First-principles data

r2SCAN run on Al2Ru3W (space group P4/mmm, #123) finished: unit-cell edge length a = 3.019 angstrom, cell parameter along the c axis = 9.098 angstrom, density = 10.83 g cm⁻³, avg. NN distance r_NN = 2.597 angstrom, shortest interatomic distance = 2.557 angstrom
r2SCAN run on MnMoNb4 (space group P2/m, #10) finished: volume = 16 Å³ per atom
sX-LDA run on Br6CaPb2 (space group C2/m, #12) finished: calculated minimum direct energy gap = 3.930 eV
r2SCAN run on zinc blende AlP, Te_Al, 6.25% Te-doped finished: unit-cell edge length a = 5.524 angstrom, mean distance between the dopant and its 4 nearest neighbours = 2.705 angstrom, change in average atomic volume = 2.505 %
LDA run on GaIn3La3Zn8 (space group P1, #1), close dopant pair (remark: doubtful: it includes the strain energy of another functional's geometry) finished: pair interaction energy E_int (negative values indicate attraction) = 0.062 eV
LDA run on Ga3NPAs (space group P3m1), S substituting for As (site 1 of 2), 1 in 8 (remark: doubtful) finished: net spin magnetic moment per cell = 0.000 μB, largest local magnetic moment (spin contribution) = 0.000 μB
PET-MAD-S 1.6 (machine-learned potential) run on Pd2PtTe6 (space group R-3, #148) (remark: without LO-TO splitting) finished: highest phonon wavenumber at q = 0 (without LO–TO splitting) = 174 cm-1
r2SCAN run on CuRuZn2 (space group C2/m, #12), neutral V_Ru, 36-atom simulation cell, with respect to the elemental phases finished: formation energy E_f = 1.0 eV
HSE06 run on RuSe4W2 (space group P-1, #2), (001) slab, film thickness 13.4 Å finished: surface energy per unit area = 0.2 J m-2
PBEsol run on Co4Ge6Sr (space group I-42m, #121), (001) slab, film thickness 12.8 Å finished: work function φ = 4.2 eV
HSE06 run on Ge3Si (space group Pmmn), neutral Ge vacancy (next to 3 Ge and 1 Si), 32-atom cell, Si-rich (remark: doubtful: it includes the strain energy of another functional's geometry) finished: formation energy E_f = 3.7 eV
HISS run on CoC4N2H4Cl2 (space group Cmmm), sheet, 1 layer finished: net magnetic moment μ = 0.2 μ_B/atom